DFT results

CrSiO3 in Pmma, spins parallel / r²SCAN+rVV10 / calculated band-gap energy: 1.53 eV